{"compound": "initially bare W(110), then modified (added O: 21.2 per nm²)", "system": "recoil ejection of O from the surface, kick along the outward normal to the O atom, which has 1 O-W bond to the surface and is outermost, 0.85 nm² cell at 0 K, one trajectory after a recoil of 9.18 eV", "method": "r²SCAN molecular dynamics", "normal component of the O kinetic energy after 5.41 fs [eV]": 6.33, "normal component of the O kinetic energy after 12.45 fs [eV]": 3.14, "normal component of the O kinetic energy after 21.87 fs [eV]": 1.57, "normal component of the O kinetic energy after 36.22 fs [eV]": 0.71, "normal component of the O kinetic energy after 57.03 fs [eV]": 0.34}